First-principles data

HSE06 run on intermetallic PtPd2Cu9 (No. 123) finished: average DOS within approximately ±0.4 eV of the Fermi level = 0.244 states/eV per atom
r2SCAN+SOC run on strontium zinc germanide Sr2Zn5Ge3 (No. 35), lithium substitutional on zinc (next to 1 Ge and 4 Zn), 1 in every 15 substituted finished: average DOS within approximately ±0.4 eV of the Fermi level = 0.242 states/eV per atom
BEEF-vdW run on indium gallium antimonide InGa2Sb3 (No. 5), mercury substitutional on indium, 1 in every 6 substituted finished: average DOS within approximately ±0.4 eV of the Fermi level = 0.390 states/eV per atom
r²SCAN run on intermetallic RhPd14Ag (No. 38), neutral silver antisite on the palladium site (site 3 of 7), 48-atom supercell (remark: doubtful) finished: average DOS within approximately ±0.4 eV of the Fermi level = 1.243 states/eV per atom, near-EF spin polarization = -34.34 %, total magnetization of the cell = 19.39 μ_B, largest on-site spin moment = 1.360 μ_B
HISS run on intermetallic NbCo2Al3 (No. 123), cadmium substitutional on aluminum (8-fold site), 1 in every 12 substituted finished: average DOS within approximately ±0.4 eV of the Fermi level = 0.240 states/eV per atom
r²SCAN run on Hf2NiAl3 (R-3m) finished: average DOS within approximately ±0.4 eV of the Fermi level = 0.727 states/eV per atom
HSEsol+SOC run on intermetallic CeNiAl4 (No. 63) (remark: doubtful: the average over energy may be far from the value at the Fermi level itself, and can even change the other way) finished: average DOS within approximately ±0.4 eV of the Fermi level = 0.504 states/eV per atom
WC run on intermetallic AuInSn (No. 8) finished: average DOS within approximately ±0.4 eV of the Fermi level = 0.387 states/eV per atom
GGA-PBEsol run on palladium germanide Pd3Ge (No. 140), neutral palladium vacancy (12-fold site), 32-atom supercell finished: average DOS within approximately ±0.4 eV of the Fermi level = 0.350 states/eV per atom
vdW-DF2 run on Y3PtPd2Sn3 (P31m) finished: average DOS within approximately ±0.4 eV of the Fermi level = 0.398 states/eV per atom
r2SCAN+D3(BJ) run on HfPt3Se5Te3 (P3m1), As substituting for Te (site 2 of 3), 1 in 9 finished: average DOS within approximately ±0.4 eV of the Fermi level = 0.229 states/eV per atom
rev-vdW-DF2 run on intermetallic CaSn2 (No. 166) finished: average DOS within approximately ±0.4 eV of the Fermi level = 0.191 states/eV per atom
OFR2 run on D022 Pd3Nb (No. 139) finished: average DOS within approximately ±0.4 eV of the Fermi level = 0.510 states/eV per atom
LDA run on TiAl7 (Fm-3m), neutral Ti-on-Al antisite (next to 10 Al and 2 Ti), 32-atom cell finished: average DOS within approximately ±0.4 eV of the Fermi level = 0.592 states/eV per atom
r2SCAN+SOC run on hafnium titanium tungsten germanide HfTiWGe6 (No. 3), neutral germanium vacancy (next to 5 Ge, 1 Hf, 1 Ti and 3 W), 36-atom supercell finished: average DOS within approximately ±0.4 eV of the Fermi level = 0.351 states/eV per atom
HISS run on 1T-PtSe2 (P-3m1), Mg substituting for Pt, 1 in 9 finished: average DOS within approximately ±0.4 eV of the Fermi level = 0.188 states/eV per atom
GGA-PBEsol run on intermetallic BaCa2Mg (No. 123) finished: average DOS within approximately ±0.4 eV of the Fermi level = 1.264 states/eV per atom
SOGGA11 run on VTi3Ge4Si4 (No. 5) finished: average DOS within approximately ±0.4 eV of the Fermi level = 0.361 states/eV per atom
HSE06 run on intermetallic W7Mo5 (No. 65), neutral tungsten antisite on the molybdenum site (site 3 of 3), 24-atom supercell finished: average DOS within approximately ±0.4 eV of the Fermi level = 0.396 states/eV per atom
r²SCAN run on calcium scandium molybdenum oxide Ca2ScMoO6 (No. 12), nitrogen substitutional on oxygen (4-fold site), 8.33% N doping finished: average DOS within approximately ±0.4 eV of the Fermi level = 0.146 states/eV per atom, near-EF spin polarization = 68.19 %, total magnetization of the cell = 0.999 μ_B, largest on-site spin moment = 0.549 μ_B
GGA-PBEsol run on intermetallic La4Zn3Ga (No. 166) finished: average DOS within approximately ±0.4 eV of the Fermi level = 0.912 states/eV per atom
r2SCAN+SOC run on intermetallic Ca2Ir4Ga3Al (No. 115), zinc substitutional on gallium (4-fold site), 1 in every 12 substituted finished: average DOS within approximately ±0.4 eV of the Fermi level = 0.394 states/eV per atom
r2SCAN+SOC run on Pt7Ag5 (P2/m), neutral Pt vacancy (next to 7 Ag and 5 Pt), 24-atom cell finished: average DOS within approximately ±0.4 eV of the Fermi level = 0.748 states/eV per atom
MVS run on spinel VMg2O4 finished: average DOS within approximately ±0.4 eV of the Fermi level = 0.372 states/eV per atom, near-EF spin polarization = 100 %, largest on-site spin moment = 0.959 μ_B